Calculated properties

Within MACE-MPA-0 (machine-learned potential), Ni2CuAgIn2 [Amm2] is found to have a lowest zone-center optical phonon frequency (negative if imaginary) of 36.97 cm^-1.
Au2 Ni1 Sn1 [R3m, #160] was studied in DFT-HSE06, where its lowest zone-center optical phonon frequency (negative if imaginary) equals 84.79 cm^-1.
Ag5 Lu4 Zr1 [P4/mmm, #123] was studied in PET-OMat-S (machine-learned potential), where its lowest zone-center optical phonon frequency (negative if imaginary) equals 34.58 cm^-1.
Within DFT-PBEsol, Au1 Cu1 Pt1 Sc1 [Pmmm, #47] is found to have a lowest zone-center optical phonon frequency (negative if imaginary) of 78.74 cm^-1.